Calculated properties

HSE06 ΔSCF on r²SCAN geometries predicts that an O atom (of a hydroxyl; neighbours Ga at 1.90 Å (which has 4 O), Ga at 2.15 Å (5 O); H at 0.970 Å; 0.97 Å from the defect) at interstitial H (charge +1; as a hydroxyl; nearest metals Ga at 2.4 Å, Ga at 2.6 Å, Ga at 2.6 Å, Ga at 3.1 Å and Ga at 3.4 Å) in amorphous Ga2O3 (remark: a learned potential made the glass; includes a lasting rearrangement of the glass; without the cell's charged background, about 0.2 eV higher per unit of positive charge) has an E_B(O 1s) − ⟨E_B(O 1s, defect-free film)⟩ of 1.82 eV. RPBE//r²SCAN+rVV10 gives the reaction O-Hf(NEtMe)3* → O-HfH(NEtMe)2* + MeN=CHMe (β-hydride elimination; following O-H* + Hf(NEtMe)4 → O-Hf(NEtMe)3* + HNEtMe; the grafted Hf is bonded to one O and one OH of the surface) on α-cristobalite SiO2(101) with 4.9 single silanols per nm² (1.63 nm² cell) (remark: not checked against measurements) a reaction energy with products at infinite separation of 1.09 eV, a reaction energy to separated products at the most favorable site found of 0.96 eV, a ΔE_rxn (adsorbed products, before desorption) of 1.12 eV and an energy needed to release the adsorbed product into the gas phase of -0.03 eV. r²SCAN ΔSCF gives an O atom (neighbours Ga at 1.86 Å (which has 4 O), Zn at 2.03 Å (4 O), Zn at 2.07 Å (4 O), In at 2.30 Å (4 O); 2.62 Å from the defect) at an O vacancy (charge 0; the missing O was bonded to 1 In, 1 Ga and 2 Zn; nearest metals Ga at 1.6 Å, In at 1.7 Å, Zn at 2.4 Å, Zn at 2.5 Å and Zn at 3.5 Å) in amorphous indium gallium zinc oxide with an atomic ratio of In:Ga:Zn = 4:1:1 (remark: not checked against measurements; a learned potential made the glass) an E_B(O 1s) − ⟨E_B(O 1s, defect-free film)⟩ of 0.41 eV. HSE06 predicts that V_O with 2 La replacing 2 adjacent Hf near the a-HfO2/a-In2O3 interface (2.0 Å into the amorphous HfO2 from interface 1) (remark: one site in one model; a lower structure may be missing; a hybrid's energy for a metal is a doubtful reference; not checked against measurements) has a passivation reaction energy (negative if exothermic) exchanging atoms with double hcp La and hcp Hf (Fermi level at mid-gap of amorphous In2O3) of 4.77 eV. HSE06 on r²SCAN geometries gives silver diffusion via vacancies in cubic TaC (No. 225) (on Ta's site, paired with a vacancy of Ta) (remark: not checked against measurements; a hybrid on so coarse a k-mesh is unreliable in a metal; activation energies built on it missed their lab check) an E_m (3D) of 4.77 eV. transition-state theory on rev-vdW-DF2//r²SCAN+rVV10 predicts that the reaction [C2H3O2]* + MoO2Cl2 → Cl* + [C2H3O2]MoO2Cl* at a full inhibitor layer of acetic acid (bound by AcOH → C2H3O2* + ½ H2; 5.6 per nm²) on bare TiN(100) (1.78 nm² cell, gas at 10 Pa) (remark: not checked against measurements; from a constrained structure, not a true saddle; in the adsorbed product the ligand only bridges to the surface; with estimated vibrations) has a common logarithm of the rate coefficient for the reverse process (per second) at 400 °C of 10.1. HSE06 gives a nitrogen–nitrogen defect pair (N_O–N_O) in alpha-Al2O3 (No. 167) (charge -1, spin 1/2, about C1 symmetry, nucleus: N with 4 Al at 1.84 to 1.99 Å, part of the defect, 2.61 Å from the atom with the most spin) an isotropic hyperfine parameter A_iso of ¹⁴N of 18.6 MHz, a dipolar hyperfine coupling T of ¹⁴N (A∥ = A_iso + 2T) of 13.2 MHz, a ¹⁴N quadrupole coupling constant e²qQ/h of 2.27 MHz, an EFG asymmetry (V_xx − V_yy)/V_zz of 0.31, an atomic spin population (Voronoi partitioning) of 0.254 electrons and an integrated s spin density inside the atomic PAW sphere of 0.010 electrons. r2SCAN predicts that a boron substitutional on germanium (B_Ge) in α-quartz GeO2 (in its lowest form at each charge) (remark: not checked against measurements) has an acceptor ionization energy (0/-) of 1.15 eV, a pressure coefficient of the (0/-1) transition level relative to the valence band maximum of -53 meV/GPa and a d[E_C − ε(0/-1)]/dP of 95 meV/GPa. r²SCAN + T-matrix and Boltzmann transport gives a lithium substitutional on carbon (Li_C) in 4H-SiC (4H polytype, quasi-cubic (k) C site, charge +3, Li relaxed off the site, like an interstitial beside a vacancy, no free-carrier scattering, averaged over directions) (remark: this method missed its lab check on dopants that give free carriers; the defect's scattering is probably a little low; rough, as it's largely extrapolated to long waves) a κ_lat(300 K) at a defect concentration of 1×10²¹ cm⁻³ of 67.6 W/(m K). B2GP-PLYP-D3(BJ)//ωB97X-D3(BJ) gives the gas-phase dissociative ionization e⁻ + CF3CF2CHF2 → CHF2CFCF3⁺ + F + 2 e⁻ (parent molecule: 1,1,1,2,2,3,3-heptafluoropropane) (remark: this method's mean absolute error is over its lab check's limit) a thermochemical onset at 0 K of 14.64 eV. PBEsol ΔSCF on r²SCAN+rVV10 geometries gives an Al atom (in C5H13AlO; bonded to 2 C and O, and to F of the surface) of reacted AlMe2(OiPr) (turned into C5H13AlFO (with F from the slab, on Si)) on 2×1-reconstructed Si(100) slab with both atoms of every dimer singly F-terminated (coverage 0.85 per nm²) (remark: its lab check passed, but had no case like this; its calibration, in a metal, may not carry over; other products may be lower) an Al 2p3/2 core-level binding energy (CLBE, from the surface's pre-adsorption vacuum level, aligned to one measured peak) of 79.03 eV. r²SCAN+rVV10 gives a free-standing HfO2 slab (parent phase: polar orthorhombic Pca21, orientation: (011), cation layers: 8) (polar axis c, with 3 × (O replaced by NH) on each face per 37 Å² cell) (remark: not checked against measurements) a mean bond length of N bound to 4 cations (inside the film) of 2.14 Å and a mean Bader charge of N bound to 4 cations (inside the film) of -1.69 e. r2SCAN predicts that an O atom (bonded to 1 In, 1 Ga and 1 Zn; 3.97 Å from the defect) at interstitial H (charge -1; as a hydroxyl; nearest metals Zn at 2.5 Å, In at 2.7 Å, Zn at 2.7 Å, Ga at 3.0 Å and Zn at 3.2 Å) in low-density amorphous structure of InGaZnO4 at 5.24 grams per cubic centimetre (remark: such values missed their lab check; a learned potential made the glass; metals trap two of the electrons, and in HSE06 such forms are almost never as stable as charge +1; includes a lasting rearrangement of the glass; the sign means little, as η is near 1) has an oxygen-17 quadrupolar coupling C_Q of 4.44 MHz and an electric-field-gradient (EFG) asymmetry η of 0.96. HSE06 gives Ru on Zr's site in monoclinic ZrO2 (P21/c) (net spin 2 μB at charge +2 and 3 μB at charge +1) (remark: the spin is unsure; the host itself traps this carrier about as well) a (2+/+) level relative to the valence band maximum of 0.51 eV and a (2+/+) level's depth below the conduction band minimum of 4.78 eV. CCSD(T)//ωB97X-D3(BJ) predicts that the appearance of Sb⁺ from gas-phase SbO under electron impact (co-products: O + 2 e⁻) (remark: not checked against measurements; an atom's spin-orbit lowering may be too small) has a thermochemical onset at 0 K of 12.86 eV. PBEsol gives a rutile-based superlattice of TiO2 and HfO2 layered parallel to the (100) plane (2 and 2 cation planes in turn, stress-free, space group Pc, the ideal rutile cell's axes) (remark: not checked against measurements; the cell is polar, so this may be a frozen ferroelectric's response; undoped rutile TiO2 comes out much too soft) an ionic polarization calculated from formal charges of 21.8 μC cm⁻². binary-encounter-Bethe (BEB) theory on Hartree-Fock orbitals with an ωB97M-V threshold predicts that gaseous GeHF (name: fluorogermylene) (remark: not checked against measurements) has a Maxwellian EII rate coefficient at kT_e = 2 eV of 1.7e-16 m³/s, a Maxwellian EII rate coefficient at kT_e = 3 eV of 1.2e-15 m³/s, a Maxwellian EII rate coefficient at kT_e = 5 eV of 7.1e-15 m³/s and a Maxwellian EII rate coefficient at kT_e = 10 eV of 3.4e-14 m³/s. r2SCAN gives Ta solute at the (11-21)[1-100] symmetrical tilt grain boundary in hcp Ru (substituting for Ru on the boundary plane, one solute atom per 0.84 nm²) (remark: this method missed its lab check) an E_seg relative to a substitutional site in bulk Ru (negative if bound) of -0.24 eV. ωB97M-V//ωB97X-D3(BJ) predicts that the ReCl2⁻ + O dissociation channel of isolated ReOCl2⁻ (remark: not checked against measurements) has a ΔE of dissociation at 0 K of 5.98 eV. ωB97M-V/SMD//B3LYP-D4 predicts that the first transition state in the aqueous cleavage of the Si-N bond of Si(NH2)3-NH2 (a cluster model of silicon nitride) by HF2⁻ with NH4⁺ (3 further explicit waters, etchant at 1 mol/L, its parts already together, associative path; at this point: Si-F forms) has a Si-N WBO (bond to leaving group) of 0.88, an IAO charge on the central Si atom of 1.75 e, an intrinsic atomic orbital (IAO) charge of the departing nitrogen of -1.03 e and a Si-F WBO (bond being formed) of 0.15. r²SCAN+rVV10 gives a short-circuited Al(111)/Hf0.5Zr0.5O2(111)/Al(111) capacitor with the film in the ferroelectric Pca2_1 phase (6 cation planes thick, ordered alloy, fcc Al strained to fit the film, abrupt single-domain model, polarization counted from cubic fluorite, at the interface that the polarization points away from) (remark: not checked against measurements) a distance between the film's outermost cation plane and the first electrode plane of 3.12 Å, a corrugation of the electrode plane nearest the film of 0.69 Å, a σ_Bader (electrode half next to the interface) of 2.88 e/nm², a Bader atomic charge averaged over the film's outermost O atoms of -1.45 e and a Δz_max of the film's O beyond its outermost cations of 1.16 Å. r2SCAN predicts that hydrogen interstitial (H_i) in amorphous In-Zn oxide with In:Zn = 1:5 (mean over samples, Fermi level at the conduction band minimum, against ½H2) (remark: a learned potential made the glass; the activation energy is too high, to judge by measurements) has a formation energy of the most stable site plus percolation barrier for migration, charge +1 of -0.13 eV. r²SCAN+rVV10 gives the reaction HfCl4 → HfCl3* + Cl* at a full inhibitor layer of 2,2,6,6-tetramethyl-3,5-heptanedione (enol) (bound by Hthd → C11H19O2* + ½ H2; 1.3 per nm²) on bare W(110) (1.48 nm² cell) (remark: not checked against measurements; the top may be a constrained point on the way into the layer) a transition-state energy relative to the separated reactants of 0.14 eV and a ΔE_TS = E_TS(with inhibitor) − E_TS(without inhibitor), best site on each surface of 3.16 eV. harmonic transition-state theory on optB88-vdW//rev-vdW-DF2 predicts that the decomposition CNH2* → CNH* + H* over Ni-terminated δ-Ni2Si(100), indexed with b < a < c (remark: the same calculation in rev-vdW-DF2 missed its lab check on barriers) has a log10 k_f(200 °C) in s⁻¹ of 5.4, a log10 k_f(300 °C) in s⁻¹ of 6.9, a log10 k_f(400 °C) in s⁻¹ of 8.0 and a log10 of the reverse rate coefficient in s⁻¹ per surface site at 300 °C, for unit coverages of the reacting species of 2.7.